Simulation summary

RPBE on r²SCAN geometries predicts that Pd on Ni's site in amorphous Ni50Zr50 (mean over sites) (remark: the same calculation in r2SCAN missed its lab check; a learned potential made the glass; only 1 site gave a value; sites were chosen for an easy hop of the host's atom) has a ΔQ relative to Ni self-diffusion (ΔEm − Eb, vacancy mechanism, Eb > 0 for attraction) of -0.02 eV.